Task: estimate the r²SCAN ΔSCF result for the N_O–W_In pair in IGZO in P2/m (Ga and Zn ordered in rows, charge +2, on the In site with 6 O at 2.17 to 2.23 Å and the O site with 1 Ga at 1.94 Å and 3 In at 2.21 to 2.23 Å, atom: O with 1 W at 1.96 Å, 1 Zn at 2.09 Å and 2 In at 2.27 to 2.31 Å, 2.0 Å from the defect) (remark: such values missed their lab check).
Answer: core-level O 1s binding-energy shift (relative to the same site in the perfect crystal) 1.21 eV, core-level O 1s binding-energy shift (relative to the mean over O's sites in the perfect crystal) 0.98 eV, initial-state part of the O 1s shift (relative to the same site in the perfect crystal) 1.38 eV and final-state (screening) part of the O 1s shift (relative to the same site in the perfect crystal) -0.17 eV